{"compound": "cubic BaTiO3", "measured": "band gap = 3.41 eV (thermal gap from high-temperature equilibrium conductivity (above 600 C), conductivity minimum vs PO2)", "method": "r²SCAN0", "theoretical electronic band gap [eV]": 4.32}
{"compound": "GdTaO4", "space_group": "P2/c", "method": "r2SCAN", "theoretical electronic band gap [eV]": 4.48}
{"compound": "Hf4GaC2", "space_group": "Cmcm", "method": "PBEsol", "intrinsic resistivity at 300 K [μΩ-cm]": 31.7}
{"compound": "Li4Al3Cr3Sb2O16", "space_group": "Cm", "method": "r²SCAN+U", "ΔHf [eV per atom]": -2.52}
{"compound": "Hg2Ni2OF6", "space_group": "Fd-3m", "method": "r2SCAN", "shear modulus G [GPa]": 34, "Young's modulus [GPa]": 92}
{"compound": "TiS3(10-1)", "space_group": "P21/m", "method": "r²SCAN+D4", "E_surf [J m⁻²]": 0.33}
{"compound": "Ag2HgGeSeS3(010)", "space_group": "Pmn21", "method": "r2SCAN", "E_surf [J m⁻²]": 0.19}
{"compound": "Lu2O2(CN2)", "space_group": "P-3m1", "system": "temperature: 1600", "method": "PET-MAD", "CTE anisotropy Δα (max − min over a, b and c) between 300 K and 1600 K, from MD using a universal MLIP [ppm/°C]": 2.5}
{"compound": "pyrochlore Er2Pt2O7", "method": "r2SCAN", "ΔHf [eV per atom]": -2.28}
{"compound": "HoAgTe2", "space_group": "P-421m", "method": "HSEsol", "εs": 16.6}
{"compound": "InAsTe3", "space_group": "P21/m", "method": "HSE06+D3", "remark": "without scattering by electrons, k-mesh untested", "BTE-calculated a-axis lattice thermal conductivity κL at T = 300 K at the HSE06 level [W/m·K]": 1.61, "HSE06 phonon thermal conductivity in the b direction at 300 K from Boltzmann transport theory [W/m·K]": 2.08, "lattice thermal conductivity along the c axis at 300 K (BTE, HSE06) [W/m·K]": 0.79, "lattice thermal conductivity along the most conductive direction at 300 K from the Boltzmann transport equation with HSE06 [W/m·K]": 2.08, "Tr(κL)/3 of the isotope-pure crystal at 300 K from the phonon Boltzmann equation with HSE06 [W/m·K]": 1.50}
{"compound": "CuPN2", "space_group": "I-42d", "method": "a photodiode's simulation (drift-diffusion, with HSE06's gap and carriers and r²SCAN+rVV10's spectrum)", "bandwidth-efficiency product [GHz]": 0.00}
{"compound": "Ca3Sc4O9", "space_group": "R32", "method": "r2SCAN", "theoretical electronic band gap [eV]": 4.60}
{"compound": "GeSbSe(100)", "space_group": "C2/m", "method": "r²SCAN+rVV10", "ionization energy [eV]": 4.77}
{"compound": "LiPd2PtB", "space_group": "P-62m", "method": "r2SCAN", "average volume per atom [Å³ per atom]": 13.6}
{"compound": "CaBe2As2", "space_group": "P-3m1", "system": "temperature: 300, mass of: Be, mass: 24.3", "method": "Boltzmann equation in r²SCAN, with Be's mass set to 24.3", "share of κ_lat due to interband phonon tunnelling at 300 K (r2SCAN, Boltzmann equation, mass substitution on one element) [%]": 0.90, "r2SCAN BTE 4ph share of heat-carrying phonon scattering at T = 300 K with mass substitution on one element [%]": 7.6, "phonon MFP at 50% κL accumulation at 300 K from the r2SCAN BTE with the atomic mass of one element modified [nm]": 27.1, "r2SCAN phonon thermal conductivity in the a direction at 300 K from Boltzmann transport theory with one element's mass artificially altered [W/m·K]": 16.73, "b-axis lattice thermal conductivity at 300 K (BTE, r2SCAN) with the atomic mass of one element changed [W/m·K]": 16.73, "r²SCAN Boltzmann transport lattice thermal conductivity κ_lat along c at 300 K with an artificial mass for one element [W/m·K]": 8.66}
{"compound": "CdSiAsP", "space_group": "Cc", "system": "temperature: 300", "method": "Boltzmann equation in r²SCAN", "avg. lattice thermal conductivity (LTC) at 300 K with the r2SCAN meta-GGA [W/m·K]": 10.24, "r2SCAN BTE phonon thermal conductivity κph in the direction of poorest heat conduction at 300 K [W/m·K]": 9.62, "κL,max/κL,min at 300 K (r2SCAN, BTE)": 1.12, "r2SCAN BTE mode-averaged phonon linewidth normalized by frequency at 300 K [%]": 0.91, "Wigner coherence term as a fraction of the total lattice thermal conductivity at 300 K (r2SCAN, Boltzmann transport) [%]": 0.52}
{"compound": "CdInSbTe", "space_group": "Cc", "method": "r²SCAN+rVV10", "average volume per atom [Å³ per atom]": 34.8}
{"compound": "Mg2TaN3", "space_group": "Cmc21", "method": "Boltzmann equation in r²SCAN", "Wigner coherence term as a fraction of the total lattice thermal conductivity at 300 K (r2SCAN, Boltzmann transport) [%]": 0.45, "κL,max/κL,min at 300 K (r2SCAN, BTE)": 1.24, "smallest principal value of the lattice thermal conductivity tensor at 300 K calculated with the r²SCAN functional [W/m·K]": 30.9, "r2SCAN BTE mode-averaged phonon linewidth normalized by frequency at 300 K [%]": 0.58, "r2SCAN BTE lattice thermal conductivity at 300 K, averaged over x, y and z [W/m·K]": 33.95}
{"compound": "LaIrPO", "space_group": "P4/nmm", "system": "(101) surface", "method": "r2SCAN", "E_surf [J m⁻²]": 0.88}
{"compound": "VTe2", "space_group": "P-6m2", "method": "r²SCAN+rVV10", "theoretical electronic band gap [eV]": 0.00}
{"compound": "Mg2HfZr2", "space_group": "I4/mmm", "method": "r2SCAN", "shear modulus G [GPa]": 41, "Young's modulus [GPa]": 102}
{"compound": "CuCd2GaTe4", "space_group": "I-42m", "method": "phonons at Γ and the response to a field (r²SCAN+rVV10)", "static relative permittivity supplied to AMSET": 12.1, "ħω_po [meV]": 20}
{"compound": "LuMnSi", "space_group": "Pnma", "system": "(101) surface", "method": "r2SCAN", "E_surf [J m⁻²]": 1.52}